r²SCAN predicts that Cs2HgSn (space group Cmcm) has a formation energy of -0.35 eV per atom.
r²SCAN gives CsCl-type PdBe a formation energy of -0.58 eV per atom.
GGA-PBEsol predicts that Ti2CrZnAl4 (space group P4/mmm) has a formation energy of -0.30 eV per atom.
r2SCAN+rVV10 gives IrTaNbO7 (space group Cc) a formation energy of -2.37 eV per atom.
r²SCAN gives Cr6Pt (space group R-3) a formation energy of -0.03 eV per atom.
r2SCAN+U predicts that MnFeO(PO4) (space group C2/c) has a formation energy of -2.19 eV per atom.
r²SCAN predicts that Zr3Pt4Sb4 (space group P-43m) has a formation energy of -0.99 eV per atom.
r2SCAN+rVV10 gives Ni2Au2Se5 (space group P2_1/m) a formation energy of -0.21 eV per atom.
r2SCAN+U predicts that Cr5O12 (space group R-3c) has a formation energy of -1.84 eV per atom. In the lab, Cr5O12 (Pbcn) shows a formation enthalpy of -2935.1 kJ/mol (298 K).
r²SCAN gives La3Sn (space group Cmcm) a formation energy of -0.55 eV per atom.
r2SCAN+rVV10 gives ScIn3Se6 (space group P3m1) a formation energy of -0.99 eV per atom.
r²SCAN predicts that Fe2AlSe4 (space group P-3m1) has a formation energy of -0.56 eV per atom.
r²SCAN gives SrCuIn5 (space group P4bm) a formation energy of -0.30 eV per atom.
r2SCAN+U gives In2CrO3 (space group Pm) a formation energy of -1.75 eV per atom.
r2SCAN+rVV10 predicts that indium sesquitelluride (In2Te3) (space group Imm2) has a formation energy of -0.41 eV per atom. Experimentally, In2Te3 (cubic, F-43m) has a formation enthalpy of -0.396 eV/atom.
r2SCAN+rVV10 gives BaWSe4 (space group Pnma) a formation energy of -0.99 eV per atom.
r²SCAN predicts that ScMoO2 (space group P-1) has a formation energy of -2.68 eV per atom.
r²SCAN gives Nb3N2 (space group P-31m) a formation energy of -1.13 eV per atom.
r²SCAN gives Al2MoO5 (space group P21/c) a formation energy of -2.81 eV per atom.
r²SCAN predicts that Y3GeO7 (space group C222_1) has a formation energy of -3.10 eV per atom.
r2SCAN+U predicts that InVO3 (space group P63mc) has a formation energy of -2.14 eV per atom.
r²SCAN predicts that Rh(NO2)3 (space group R3) has a formation energy of -0.37 eV per atom.
r²SCAN gives CsHgS (space group Cmmm) a formation energy of -0.78 eV per atom.
r2SCAN+rVV10 predicts that Mn3S4 (space group C2/m) has a formation energy of -0.86 eV per atom.